Simulation summary

Crystal & Space group & Method & Density [g/cm^3] & Nearest-neighbor distance averaged over all atoms [angstrom] & Unit-cell parameter a [angstrom] & c lattice constant [angstrom] & Average nearest-neighbor distance at the 3-coordinate P site [angstrom] \\
\hline
GaPN2 & P-62m & r2SCAN+rVV10 & 4.542 & 1.733 & 5.478 & 5.432 & 1.611 \\